Simulation summary

[r²SCAN] amorphous InGaZnO4 of low density (5.53 g/cm³), Zn atom (bonded to 4 O; 2.29 Å from the defect) at interstitial H (charge +1; as a hydroxyl; nearest metals Zn at 2.3 Å, Ga at 2.5 Å, In at 2.6 Å, Zn at 2.8 Å and In at 2.9 Å) (remark: such values missed their lab check; a learned potential made the glass): ⁶⁷Zn quadrupole coupling C_Q (eQV_zz/h) = -12.9 MHz, quadrupolar asymmetry parameter ηQ = 0.28